DFT results

We ran r²SCAN+U on α-NaAlO₂ and found that its crystallographic density Dx is 3.62 g/cm3. As measured, it has a density of 3.61 g/cm³ (α-NaFeO2 type, high-pressure form, synthesised at 110 kbar and 900 C).
When Ba3IrO5 (P4212) is calculated with DFT (r2SCAN), the crystallographic density Dx is 6.92 g/cm3, the energy relative to competing phases is -3 meV atom⁻¹ and the E_coh is 5.34 eV per atom.
When FeAlRh₂O₆ (R3) is calculated with r²SCAN+U, the crystallographic density Dx is 6.38 g/cm3 and the energy relative to competing phases is 82 meV atom⁻¹.
When Ti₅Fe₈Ge₃ (Pm3̄m) is calculated with DFT (r2SCAN), the crystallographic density Dx is 7.79 g/cm3, the energy relative to competing phases is 123 meV atom⁻¹ and the E_coh is 4.78 eV per atom.